Calculated properties

Formula & Space group & Case & Functional & Remark & Result \\
\hline
a single B adatom on monolayer 1T-SnS2 & - & - & rev-vdW-DF2 & not checked against measurements & energy change on adsorbing an isolated atom on the surface (negative if bound) -5.598 eV \\
amorphous In-Ga mixed oxide with a molar In-to-Ga ratio of 2:1 & - & O atom (bonded to 3 In and 1 Ga; 3.71 Å from the defect) at an O vacancy (charge 0; the missing O was bonded to 4 In; nearest metals In at 1.7 Å, In at 1.9 Å, In at 2.3 Å, In at 2.4 Å and Ga at 3.5 Å) & r2SCAN meta-GGA & not checked against measurements; a learned potential made the glass; it may ionize in a larger cell; with the core hole its sign may differ & initial-state ΔBE(O 1s) vs. the O mean in the defect-free film -0.04 eV; O 1s binding energy shift in the initial-state approximation, relative to the same atom without the defect -0.09 eV \\
rocksalt Al$_{0.67}$Sc$_{0.33}$N co-doped with 2.08% Hf on the cation sublattice and 2.08% C on the anion sublattice & - & unstressed, disorder represented by a single Al$_{31}$Sc$_{16}$HfCN$_{47}$ quasirandom cell & GGA-PBEsol & the same calculation in r2SCAN+rVV10 missed its lab check & relative energy (wurtzite phase = 0) 23.3 meV per formula unit \\
amorphous multicomponent oxide with In, Ga and Zn cations in a mole ratio of 3:2:1 & - & O atom (bonded to 2 In and 1 Ga; 2.65 Å from the defect) at an O vacancy (charge +2; the missing O was bonded to 1 In, 2 Ga and 1 Zn; nearest metals In at 2.3 Å, Zn at 2.4 Å, Ga at 2.6 Å, Ga at 2.7 Å and Ga at 3.1 Å) & LAK on r²SCAN geometries & such values missed their lab check; a learned potential made the glass & electric quadrupole coupling constant C_Q of the O-17 nucleus 4.80 MHz \\
Mg substituting for Ni at the (011) twin boundary in MnP-type NiSi & - & 1.51 solute atoms per nm² & RPBE & not checked against measurements & ΔE$_{seg}$, most stable site, referenced to the like site in bulk NiSi (negative for binding) -0.72 eV \\
zinc-blende InAs & F-43m & interstitial Zn, charge +2, no free-carrier scattering & r²SCAN + T-matrix and Boltzmann transport & this method missed its lab check on dopants that give free carriers; the defect's scattering is probably a little low; the host's gap nearly or wholly closes in this functional & defect concentration for a 10% reduction in lattice thermal conductivity at room temperature 1.1e+19 cm⁻³; defect concentration for a 50% reduction in lattice thermal conductivity at room temperature 2e+20 cm⁻³ \\
second transition state in the aqueous cleavage of the Ge-O bond of GeF3-OSiH3 (a cluster model of SiGe's oxide) by acid hydrolysis with H3O⁺ & - & 3 further explicit waters, etchant at 1 mol/L, associative path; at this point: Ge-O forms & B3LYP-D4/C-PCM & - & germanium–oxygen separation along the bond to the leaving group 1.761 angstrom; absolute value of the imaginary frequency 45 cm^-1; bond-forming Ge–O distance 3.162 angstrom; entering group–reaction centre–leaving group angle 71 deg \\
tetragonal SrTiO3 & I4/mcm & Co on Ti's site, net spin 1 μB at charge 0 and 2 μB at charge -1, in a metastable form at charge -1 & HSE06 hybrid DFT & the spin is unsure; a lower electronic state was found; depends on the cell's size; may include a distortion of the host itself; such barriers missed their lab check, and real ones can be far lower & classical electron-capture energy barrier from the crossing of the configuration-coordinate curves, initial charge 0 0.30 eV; Marcus barrier for electron capture in charge state 0 0.27 eV; hole capture barrier E$_{b}$ (classical, CCD, initial charge state q = -1) 0.00 eV; Marcus activation energy for hole capture by the defect in charge state -1 0.00 eV \\
reaction Ru(tmm)(CO)* → Ru(tmm)* + CO* on Al/Ru-terminated RuAl(110) & - & tmm: trimethylenemethane & optB88-vdW//rev-vdW-DF2 & this method puts whole depositions too far uphill & reaction energy with each species adsorbed separately -0.20 eV \\
germanium (Ge) & - & pair made of a substitutional B atom and a substitutional N atom, net magnetization 2 μB (q = -2), 1 μB (q = -3) & HSE06 hybrid DFT & one charge is never the lowest (negative U); the spin is unsure; a lower electronic state was found; it has rearranged away from the named sites; the pair isn't bound at some charges; from an extrapolated curve; such barriers missed their lab check, and real ones can be far lower & classical electron-capture energy barrier from the crossing of the configuration-coordinate curves, initial charge -2 0.00 eV; hole capture barrier E$_{b}$ (classical, CCD, initial charge state q = -3) 0.30 eV \\
CH$_{3}$C(CH$_{3}$)CH$_{3}$(ads) → CH$_{3}$C(CH$_{2}$)CH$_{3}$(ads) + H(ads) on WSi$_{2}$(112) (tetragonal, Si termination, N precoverage 7.2 nm⁻²) & - & slab area 1.24 × 10⁻¹⁴ cm² per cell & RPBE//rev-vdW-DF2 & the surface itself rearranges & activation barrier relative to the adsorbed reactant 1.74 eV; reverse activation energy relative to the separately adsorbed products 1.27 eV; change in transition-state energy from the clean surface, with both energies relative to the gas -0.22 eV \\
single bromine atom on a pristine suspended single-layer 1H-MoS$_{2}$ membrane & - & - & HSE06-D3(BJ) on r²SCAN+rVV10 geometries & r2SCAN+rVV10 missed the one such barrier measured; bonds of the sheet break open; new bonds form within the sheet; the top may be in a higher spin state; partly strain, at r2SCAN+rVV10's lattice constant & ΔE from the free atom to the saddle point for through-sheet diffusion 7.47 eV; transition-state energy for crossing the sheet vs. ½ Br$_{2}$ 8.62 eV \\
hexagonal lanthanum oxide & P-3m1 & pair made of Si replacing La and an O vacancy, charge +2, spin 1/2, on the O site with 6 La at a mean 2.73 Å, about Cs symmetry, nucleus: La with 7 O at 2.38 to 2.75 Å, 6.13 Å from the atom with the most spin & PBEsol on HSE06 geometries & - & net spin within the atom's Voronoi cell 0.002 electrons \\
subsurface interstitial F under the Mo(111) surface & - & the most weakly bound atom of an adsorbed layer of 5.8 F atoms/nm² (3 per cell), with the others left on the surface, most stable site 2.15 to 4.3 Å deep & BEEF-vdW on rescaled rev-vdW-DF2 geometries & the same calculation in rev-vdW-DF2 missed its lab check on pure metals; reference state: metastable, as a structure with another adatom moved lies lower & energy relative to adsorbed F 5.50 eV \\
copper dialuminide (CuAl$_{2}$) & I4/mcm & Mg randomly substituted for Al, concentration 18% on the aluminum sublattice, 11.9 per 100 sites overall & r²SCAN on PBEsol geometries & - & DOS at E$_{F}$ 0.33 states/(eV atom) \\
zinc oxide (ZnO) & - & pair made of Ag replacing Zn and an O vacancy, charge +2, spin 1/2, about Cs symmetry, nucleus: O with 4 Zn at 1.90 to 2.08 Å, 3.02 Å from the atom with the most spin & r²SCAN on HSE06 geometries & in a test radical the isotropic part was over 25% off the all-electron value & isotropic hyperfine parameter a for ¹⁷O -12.4 MHz; axial component of the ¹⁷O hyperfine tensor, (A∥ − A$_{iso}$)/2 -2.25 MHz \\